r2SCAN+rVV10 predicts that rock-salt GaN co-doped with 8.33 at.% Li and 8.33 at.% P (cation basis) (fully relaxed Ga40Li4P4N48 supercell, one special quasi-random structure) has an average QTAIM atomic charge of Ga of 1.73 e, an average QTAIM atomic charge of P of 3.31 e, an average QTAIM atomic charge of Li of 0.89 e and an average QTAIM atomic charge of N of -1.79 e.
r²SCAN gives W on Ga's site with added H near the interface of amorphous SiO2 on β-Ga2O3(-201) (2.6 Å into the β-Ga2O3 from interface 1) (remark: one site in one model; not checked against measurements) a passivation reaction energy (negative if exothermic) exchanging atoms with H2 molecules (Fermi level at mid-gap of β-Ga2O3) of -0.11 eV.
r2SCAN on HSE06 geometries predicts that the Mn-Ca pair (Mn_Ga–Ca_Ga) in hexagonal GaN (charge -1, spin 2, about Cs symmetry, nucleus: Ga with 4 N at 1.92 to 1.96 Å, 3.21 Å from the atom with the most spin, mean of 2 alike) has a ⁶⁹Ga quadrupole coupling constant of -4.73 MHz and a Voronoi spin population of the atom of 0.014 electrons.
PBEsol at r2SCAN's lattice gives the Sr-Al pair (Sr_La–Al_La) in hexagonal La2O3 (P-3m1, trigonal) (charge -1, C1 but nearly Cs symmetry, local vibrational mode: the 2nd highest of 4, mostly of atoms other than the defect's Al) (remark: its lab check passed, but had no case like this) a harmonic vibrational frequency of 638 cm⁻¹.
r2SCAN+rVV10 gives the band of the rock of CH3 bonded to N (mixed with the antisymmetric N-C stretch of CH3 bonded to N; the 3rd highest in wavenumber of 3 such; 2 modes per cell) at the reacting site before the step NMe2* → NMe* + CH3* (earlier: NMe2 is adsorbed alone) on clean Ru(0001) (computational cell 1.0 nm² in area) a contribution of the assigned motion to the band of 69 %.
r2SCAN with half a core hole predicts that an O atom (neighbours Ga at 1.86 Å (which has 4 O), Ga at 1.96 Å (5 O), In at 2.24 Å (6 O), Ga at 2.33 Å (5 O)) in amorphous indium gallium zinc oxide with an atomic ratio of In:Ga:Zn = 2:1:3 (melt-quench model no. 1, without defects, 1 eV smearing, energy calibration from the experimental ZnO peak position) (remark: not checked against measurements; a learned potential made the glass) has an O K-edge absorption cross section at the 1st of 2 peaks of 1.29 Mb and a cross section at the 2nd of 2 maxima in the O K-edge NEXAFS of 0.82 Mb.
transition-state theory with Eckart tunneling on ωB97M-V//ωB97X-D3(BJ) gives the gas-phase reaction NbCl4F + HF → NbCl3F2 + HCl (remark: this method missed its lab check on rates) a log10 of the high-pressure-limit rate constant (cm³ molecule⁻¹ s⁻¹) at 100 °C of -13.2, a log10 of the high-pressure-limit rate constant (cm³ molecule⁻¹ s⁻¹) at 200 °C of -13.1, a log10 of the high-pressure-limit rate constant (cm³ molecule⁻¹ s⁻¹) at 300 °C of -13.0 and a log10 of the high-pressure-limit rate constant (cm³ molecule⁻¹ s⁻¹) at 400 °C of -12.9.
HSE06 (partly with r2SCAN force constants) + T-matrix and Boltzmann transport predicts that P on the O site (P_O) in rutile SnO2 (1E20 defects/cm3 of charge +3, P shifted off its lattice site (interstitial-like, adjacent vacancy), no phonon scattering by carriers, direction-averaged) (remark: the same calculation in r2SCAN missed its lab check on dopants that give free carriers) has a lattice thermal conductivity κ_L at room temperature in the mass-only approximation for defect scattering of 46.8 W m-1 K-1.
HSE06 on r2SCAN geometries gives an O atom (bonded to 4 In; 3.57 Å from the defect) at an O vacancy holding one H (charge +1; as H on metal; the missing O was bonded to 4 In; nearest metals In at 2.2 Å, In at 2.4 Å, In at 2.6 Å, In at 2.7 Å and Ga at 2.9 Å) in non-crystalline In-Ga oxide of metal composition In:Ga = 3:1 (remark: such values missed their lab check; a learned potential made the glass) a ¹⁷O NMR quadrupolar coupling parameter C_Q of 3.08 MHz.
r2SCAN+rVV10 gives the band of the Mo-O stretch of O bonded to Mo (one mode per cell) at the reacting site after the step MoO2Cl2 → MoO2Cl* + Cl* on clean Pt(111) (computational cell 1.1 nm² in area) (remark: the product may have lower forms) a d_avg of the bonds involved in the stretching mode of 1.679 Å and a Cartesian spring constant between the bonded atoms along the internuclear axis of 48.5 eV/Å².
HSE06 on r2SCAN geometries predicts that BAs (F-43m) with a substitutional beryllium concentration of 1.1×10²¹ cm⁻³ (3.12% of the boron sublattice) (periodically doped with neutral impurities, r2SCAN cell parameters from before doping, excluding SOC) (remark: not checked against measurements) has a valence band maximum relative to the Fermi level in the undoped crystal with the same hole density and a uniform neutralising background of 0.392 eV.
ωB97M-V/SMD//B3LYP-D4 with no outer waters predicts that [Mn(C5H7O2)(H2O)4]²⁺ in aqueous solution (octahedral, quintet, ligand bound by 2 carbonyl O; ligand, in any protonation state: acetylacetonate) has a Wiberg index for Mn bonding to the carbonyl O of the ligand of 0.51, a smallest Mn–O(water) Wiberg bond index (WBI) of 0.16 and a maximum manganese–water bond order (Wiberg) of 0.28.
r2SCAN ΔSCF on r2SCAN+rVV10 geometries predicts that a surface Ti atom (bonded to 5 O, and to F of the adsorbate; 1.6 Å below the adsorbate-free surface's top heavy atom; one of 3 alike) beside intact adsorbed HfF4 on surface-hydroxylated anatase TiO2(001) (4.7 OH_t/nm²) (surface coverage 0.78 nm⁻²) (remark: its lab check passed, but had no case like this; the real surface's full reconstruction is left out; less sure for a transition metal in a compound) has a ΔBE(Ti 2p3/2) vs. the substrate peak of 0.04 eV, a Ti 2p3/2 core-level shift excluding final-state screening, relative to the same line of the substrate of -0.15 eV and a final-state contribution to the Ti 2p3/2 core-level shift relative to the substrate peak of 0.19 eV.
HSE06 on r2SCAN geometries predicts that ZnTe (F-43m) with I on 3.12% of the Te sites (5.6×10²⁰ cm⁻³) (periodic array of neutral dopants, at the undoped r2SCAN+rVV10 lattice, no spin-orbit coupling) (remark: not checked against measurements) has a number of conduction-band electrons per donor of 1 and a theoretical band gap of the pristine host of 2.286 eV.
PBEsol on r2SCAN geometries predicts that borosilicate glass (4 B : 15 Si) with a single Rh interstitial (charge state +3, E_F at midgap, averaged over the lowest-energy site of each cell) (remark: not checked against measurements; the glass is a bond-switching model) has a dissolution energy relative to bulk Rh of 10.90 eV and an E_sol (ref. free Rh atom) of 4.22 eV.
r2SCAN+rVV10 predicts that a shorted capacitor of polar (Pca21) Hf0.5Zr0.5O2 (001) between Ti-ended TiN(111) electrodes (8 cation planes thick, ordered alloy, at +1% biaxial strain, rock-salt TiN strained to fit the film, abrupt single-domain model, polarization counted from cubic fluorite) (remark: not checked against measurements) has a normal component of the electric field within the film (negative if directed against the polarisation) of -0.6 MV/cm.